the gas-phase protolysis AlCl3 + CH3CH2OH → Al(CH3CH2O)Cl2 + HCl by collision-limit rate theory on ωB97M-V//ωB97X-D3(BJ) (remark: this method missed its lab check on rates; no saddle was found, and the real rate may be far lower; the pair may be trapped as a complex) => log10 of an upper limit on the rate constant (cm³ molecule⁻¹ s⁻¹) at 100 °C in the high-pressure limit -11.6, log10 of an upper limit on the rate constant (cm³ molecule⁻¹ s⁻¹) at 200 °C in the high-pressure limit -11.2, log10 of an upper limit on the rate constant (cm³ molecule⁻¹ s⁻¹) at 300 °C in the high-pressure limit -11.0, log10 of an upper limit on the rate constant (cm³ molecule⁻¹ s⁻¹) at 400 °C in the high-pressure limit -10.8
cubic CuI [F-43m], in tension along [110], other stresses relaxed by r2SCAN (remark: not checked against measurements; in r2SCAN an instability sets in before the peak) => engineering tensile strain at peak stress 20 %
clean Si(001)-(2×1) surface, band of the Si-H stretch of SiH bonded to Ge and two Si (one mode per cell) at the reacting site after the step SiHCl3(g) → SiCl3* + H* (at the two atoms of one dimer (bare Si and bare Ge)), 2.4 nm² cell by PBEsol (remark: the product may have lower forms) => harmonic wavenumber 2098 cm⁻¹
reaction NiCp(NO)* → Ni(NO)* + (Cp)* on Si-terminated NiSi2(111) precovered with 15.6 Ni per nm², 1.15 nm² cell by harmonic transition-state theory on rev-vdW-DF2 (remark: this method missed its lab check on clean surfaces' barriers; the surface itself rearranges; may be too fast, as any rise to the separated fragments isn't counted) => decadic logarithm of the forward rate coefficient in s⁻¹ at 200 °C 6.2, decadic logarithm of the forward rate coefficient in s⁻¹ at 300 °C 7.3, decadic logarithm of the forward rate coefficient in s⁻¹ at 400 °C 8.1, log10 of the reactive sticking coefficient at 300 °C 0.0
interstitial H in amorphous In-Al-Zn-O with an In:Al:Zn atomic ratio of 3:1:2, 154-atom sample no. 1, Fermi level at the conduction band minimum, against ½H2 by HSE06 (relaxed in HSE06) (remark: a learned potential made the glass; not checked against measurements; includes a lasting rearrangement of the glass) => minimum E_form over sites (q = -1, hydroxyl next to 2 trapped electrons) -0.04 eV
amorphous InGaZnO4 of low density (5.53 g/cm³), O atom (neighbours Zn at 1.95 Å (which has 4 O), In at 2.08 Å (5 O), In at 2.08 Å (5 O); 3.44 Å from the defect) at an O vacancy with one H 3.2 Å away (charge 0; as H on metal; the missing O was bonded to 3 In and 1 Ga; the metals nearest to the vacant site are In at 1.9 Å, Zn at 2.1 Å, In at 2.3 Å, Ga at 3.0 Å and Ga at 3.5 Å) by LAK on r2SCAN geometries (remark: not checked against measurements; a learned potential made the glass; this form is never the stable one in HSE06) => ¹⁷O isotropic hyperfine coupling constant -51.5 MHz, smallest-magnitude ¹⁷O A-tensor principal component -41.5 MHz, intermediate-magnitude principal value of the ¹⁷O hyperfine tensor -42.0 MHz, oxygen-17 principal hyperfine parameter A of largest magnitude -71.1 MHz
2H-MoS2 (P63/mmc) with a substitutional Se_S density of 7.7×10²⁰ cm⁻³ (2.08% of the S sublattice), bulk layered crystal, periodic array of neutral dopants, at the undoped r2SCAN+rVV10 lattice, no spin-orbit coupling by HSE06 on r2SCAN+rVV10 geometries (remark: not checked against measurements) => separation of the K conduction valley above the conduction band edge in the pristine host 0.001 eV, change on doping in the energy of the conduction valley at K relative to the band edge 0.025 eV
clean (0001) surface of cobalt, F atom (bonded to Hf, and to Co of the surface; one of 2 alike) of intact adsorbed HfF4, coverage 1.19 per nm² by RPBE ΔSCF on r2SCAN+rVV10 geometries (remark: its lab check passed, but had no case like this) => F 1s core-level binding energy relative to EF (calibrated against one experimental peak) 684.08 eV
substitutional C on the O site near the amorphous Al2O3/bixbyite In2O3(001) interface, 2.5 Å into the bixbyite In2O3 from interface 1 by r2SCAN (remark: one site in one model; a metastable level in HSE06; includes a wider rearrangement of the stack; the same calculation in HSE06 missed its lab check) => ε(+3/+2) − E_VBM of bixbyite In2O3 0.36 eV
Ge, point defect Cd_Ge, at the measured lattice, charge -1, spin 1/2, about Cs symmetry, nucleus: Ge with 4 Ge at 2.44 to 2.45 Å, 3.92 Å from the atom with the most spin by PBEsol on HSE06 geometries (remark: probably depends on the cell's size; sensitive to the k-mesh) => atomic spin population (Voronoi partitioning) 0.020 electrons
unsupported (100) nanosheet comprising 8 cationic layers of t-Hf0.5Zr0.5O2 (P42/nmc), indexed on a 3.6 × 3.6 × 5.2 Å cell, Hf and Zr in alternate planes, with 2 × (O replaced by 2 F) on each face per 37 Å² cell by PBEsol on r2SCAN+rVV10 geometries (remark: not checked against measurements; the bare film is only metastable; it may have no barrier to the lower form; only metastable) => E_sub per substitution of 2 F for one O on the pristine slab, using HF and producing H2O (negative when energetically favoured) -2.245 eV
beta-Ga2O3, Cl_O-Be_Ga complex, charge +1, spin 1/2, on the Ga site with 4 O at a mean 1.84 Å and the O site with 3 Ga at a mean 1.91 Å, about C1 symmetry, nucleus: Be with 3 O at 1.57 to 1.68 Å and 1 Cl at 2.15 Å, part of the defect, 1.68 Å from the atom with the most spin by DD-PBE0 on HSE06 geometries => A_iso(⁹Be) 2.99 MHz, ⁹Be anisotropic hyperfine parameter b (A∥ = a + 2b) -1.14 MHz, quadrupole interaction constant eQV_zz/h for ⁹Be 1.44 MHz, atomic spin population (Voronoi partitioning) -0.008 electrons
polar orthorhombic (Pca21) Hf0.5Zr0.5O2 with Mg on 6.25% of the cation sites and compensating vacancies on 3.12% of the O sites, (001) film at -2% biaxial strain, one quasi-random Hf15Zr15Mg2O62 cell, uniform polarization reversal with oxygen crossing the cation planes, through Pbcm by LDA (remark: the same calculation in r2SCAN+rVV10 missed its lab check; real films switch at far lower fields) => Ec (intrinsic, max. path slope, forward) 24.5 MV/cm, intrinsic coercive field for backward switching, from the steepest slope of the energy path 14.4 MV/cm
homogeneous gas-phase protolytic reaction between TaCl5 and HBr producing TaBrCl4 and HCl by ωB97M-V//ωB97X-D3(BJ) (remark: this method missed its lab check on activation energies) => enthalpy barrier at 298 K with respect to the free reactants on the singlet potential energy surface 18.2 kJ/mol
α-Al2O3 [R-3c], Ru on Al's site, charge 0, spin 1/2, about C3 symmetry by HSE06 => spin population summed over all Al atoms 0.01 electrons, spin population summed over all O atoms 0.16 electrons, spin population summed over all Ru atoms 0.83 electrons
gaseous SiH3Cl, name: chlorosilane by G0W0@ωB97X-D3(BJ)//ωB97X-D3(BJ) (remark: not checked against measurements) => binding energy of occupied level 5 counted down from the HOMO, degenerate levels counted once 25.5 eV
ZnO, point defect B_O, with the pure elements as reservoirs by r2SCAN with HSE06 band edges (remark: an unsure finite-size correction; not checked against measurements) => defect formation energy E^f for a mid-gap Fermi level 2.71 eV, ground-state defect charge for EF − EV = Eg/2 3 e
HfO2 [Pca21], W on Hf's site, charge -1, spin 3/2, about C1 symmetry, nucleus: Hf with 7 O at 2.05 to 2.22 Å, 3.4 Å from the atom with the most spin by r2SCAN on HSE06 geometries (remark: hardly checked against measurements for such a metal; the electron may be partly the host's own; the isotropic part lacks core polarization) => Hf-177 isotropic HFCC 9.10 MHz, axial part (A∥ − A_iso)/2 of the ¹⁷⁷Hf hyperfine tensor -0.21 MHz
TiN(111) with a complete O monolayer in place of the next N and H on 33% of the O sites, reaction O-H* + TiCl4 → O-TiCl3* + HCl (first ligand exchange), 0.93 nm² cell by r2SCAN+rVV10 (remark: a structure isn't fully relaxed) => Bader charge on the reacting H atom in the transition state 0.40 e, Bader charge on the reacting Ti atom in the transition state 2.05 e, Bader charge on the reacting Cl atom in the transition state -0.42 e
β-Si3N4(0001) with 6.0 Si-H and 6.0 NH per nm², etch step (*N)2(*NH)SiH + H2O(g) → (*N)2SiH(OH)···*NH2 (H2O adding across the Si-N back bond (to *NH)), 1.50 nm² cell by HSE06-D3(BJ)//r2SCAN+rVV10 with a ωB97M-V cluster correction (remark: r2SCAN+rVV10 missed its lab check on barriers) => energy barrier from the adsorbed reactants to the transition state 1.67 eV, relative TS energy (separated reactants = 0) 1.30 eV, ΔE‡_rev 0.73 eV, overall barrier height (largest energy of any state relative to any preceding state) 1.67 eV
aqueous cleavage of the Ga-O bond of Ga(OH)2(H2O)-OZn(OH)(H2O)2 (a cluster model of an oxide of In, Ga, Zn or Sn, such as IGZO or ITO) by HF with H3O⁺, 3 further explicit waters, etchant at 1 mol/L, its parts already together, a path on which the metal first binds the new group by PBE0-D3(BJ)/SMD//B3LYP-D4 (remark: this method missed its lab check; the metal has fewer neighbors than in many solids, so may react far more easily than its film; the metal may hold too few waters; ωB97M-V's barriers on metals are below measured ones; forms with a further bridge, which can be much lower, were left out) => largest free energy barrier at 25 °C measured from the reactants or any preceding minimum 46.7 kJ/mol, log10 of the pseudo-first-order Eyring rate constant per bond in s⁻¹ at 25 °C and 1 mol/L preassociated etchant 4.6
hexagonal La2O3, N_O-N_O complex, charge +2, spin 1, on the O site with 6 La at a mean 2.73 Å and the O site with 4 La at a mean 2.39 Å, about Cs symmetry, nucleus: N with 1 N at 1.26 Å and 6 La at 2.69 to 3.08 Å, part of the defect and with the most spin by PBEsol on HSE06 geometries => ¹⁴N isotropic hyperfine coupling constant 3.41 MHz, dipolar hyperfine coupling T of ¹⁴N (A∥ = A_iso + 2T) -9.28 MHz, CQ(¹⁴N) 0.08 MHz, atomic spin population (Voronoi partitioning) 0.775 electrons
a free-standing (100) film of 6 cation layers cut from polar orthorhombic (Pca21) HfO2, polar axis c, 1×2 cell, bare, doped with 1 Mg for Hf and 1 O vacancy per 51 Å² cell, dopants in the outermost cation layer by r2SCAN+rVV10 (remark: this method missed its lab check; the doped film is only metastable; the doped film is only metastable with the dopants in the middle; includes a rearrangement of a face with the dopants in the middle) => Mg dopant segregation energy from the center of the film (negative favors segregation) -1.421 eV per Mg
CF2 on clean GaP(110), coverage 0.80 per nm², intact by RPBE-D3//r2SCAN+rVV10 (remark: the same calculation in r2SCAN+rVV10 missed its lab check; a bond of the surface opens) => Ead (negative values indicate attraction to the surface) -1.03 eV